Compound; System; Method; Remark; Result
bare W(110); "Cl atom (in AlCl2; bonded to Al) of the adsorbed product of the step AlCl3 → AlCl2* + Cl*, coverage 0.88 per nm²"; PBEsol ΔSCF on r2SCAN+rVV10 geometries; "not checked against measurements; the product may have lower forms"; core-level Cl 2p3/2 binding-energy shift (relative to Cl bonded to Al in gaseous AlCl3, after adding the adsorbate-free surface's work function) -3.07 eV
decomposition of adsorbed Al(CH3)3 to adsorbed Al(CH3)2 and CH3 over Al/Ir-terminated IrAl(110) with 15.6 preadsorbed iridium atoms per square nanometer; A = 1.02 nm²; r2SCAN+rVV10//rev-vdW-DF2; "the same calculation in rev-vdW-DF2 missed its lab check on clean surfaces' barriers; no saddle, as the path falls straight to the products; a reactant or product has no intact minimum"; energy of the proposed path's top relative to the gas-phase reactant -3.13 eV
non-crystalline In-Zn oxide of metal composition In:Zn = 1:5; "O atom (neighbours Zn at 1.88 Å (which has 4 O), Zn at 2.00 Å (4 O), In at 2.03 Å (5 O); 2.5 Å from the defect) at interstitial H (charge -1; as H on metal; nearest metals Zn at 1.7 Å, Zn at 1.7 Å, Zn at 2.1 Å, Zn at 2.6 Å and In at 3.1 Å)"; HSE06 on r2SCAN geometries; "such values missed their lab check; a learned potential made the glass; usually not the lowest form at this charge"; "quadrupole coupling C_Q of ¹⁷O 4.56 MHz; field-gradient asymmetry η 0.84"
the reaction Ir(Me-amd)(CO)2* → Ir(CO)2* + Me-amd* on Ir(111) precovered with 5.6 NH per nm²; 1.61 nm² cell, Me-amd: N,N'-dimethylacetamidinate; r2SCAN+rVV10//rev-vdW-DF2; "the same calculation in rev-vdW-DF2 missed its lab check on clean surfaces' barriers; the layer has a lower arrangement that the search missed; the layer rearranges into a higher form than its reference, and a lower one may exist; the search may have missed a lower arrangement of the layer"; "activation barrier from the adsorbed reactant 0.38 eV; energy of the transition state relative to the gas-phase reactant -2.75 eV; energy of the transition state less that on the clean surface, both relative to the gas 0.96 eV"